Task: estimate the DFT-PBEsol result for gallium on the zinc site (Ga_{Zn}) in As1 H1 Rb2 Zn1 (P2_1/m, monoclinic) (1-in-6 replacement).
Answer: substitutional energy 0.5 eV

Q: What does DFT (LDA) give for rhodium on the titanium site (Rh_{Ti}) (3-fold site) in C5 Ti8 (R-3m, rhombohedral) (1-in-16 replacement) (remark: doubtful: it includes the strain energy of another functional's geometry)?
A: The substitutional energy is 1.0 eV.

Q: What does DFT (r2SCAN) give for silicon on the gold site (Si_{Au}) in β-Ti3Au (1-in-8 replacement)?
A: The substitutional energy is -0.4 eV.

Task: estimate the r2SCAN+rVV10 result for gallium on the indium site (Ga_{In}) in In1 Ni1 Rh1 Zr1 (F-43m, cubic) (1-in-8 replacement).
Answer: substitutional energy -0.3 eV

Task: estimate the DFT (LDA) result for aluminum on the indium site (Al_{In}) in delafossite copper indium oxide (R-3m, rhombohedral) (1-in-7 replacement) (remark: doubtful: it includes the strain energy of another functional's geometry).
Answer: substitutional energy -3.7 eV

Q: What does optB86b-vdW give for silver on the magnesium site (Ag_{Mg}) (site 2 of 3) in Cu4 Mg5 Rh1 (P4/mmm, tetragonal) (1-in-20 replacement) (remark: doubtful: it includes the strain energy of another functional's geometry)?
A: The substitutional energy is 0.3 eV.

Task: estimate the MS-B86bl result for lead on the aluminum site (Pb_{Al}) in Al2 Cu1 Rh1 (Fm-3m, cubic) (1-in-16 replacement) (remark: doubtful: it includes the strain energy of another functional's geometry).
Answer: substitutional energy 2.9 eV

Q: What does DFT (r2SCAN) give for oxygen on the carbon site (O_{C}) in α-titanium aluminium carbide 312 (1-in-16 replacement)?
A: The substitutional energy is -3.7 eV.

Q: What does hybrid DFT (HSE06) give for niobium on the molybdenum site (Nb_{Mo}) (site 2 of 2) in Ir5 Mo2 Pt1 (Amm2, orthorhombic) (1-in-8 replacement) (remark: doubtful: it includes the strain energy of another functional's geometry)?
A: The substitutional energy is -1.7 eV.

Q: What does hybrid DFT (HSE06) give for cadmium on the vanadium site (Cd_{V}) (12-fold site) in B2 V3 (P4/mbm, tetragonal) (1-in-18 replacement)?
A: The substitutional energy is 3.7 eV.

Task: estimate the revTPSS result for lead on the gold site (Pb_{Au}) in Au1 Cu1 In2 Te4 (I-42m, tetragonal) (1-in-5 replacement) (remark: doubtful: it includes the strain energy of another functional's geometry).
Answer: substitutional energy 0.2 eV

Q: What does DFT (r2SCAN) give for oxygen on the nitrogen site (O_{N}) (next to 1 Y and 5 Zr) in N3 Y1 Zr2 (I4/mmm, tetragonal) (1-in-15 replacement) (remark: doubtful)?
A: The substitutional energy is -1.7 eV.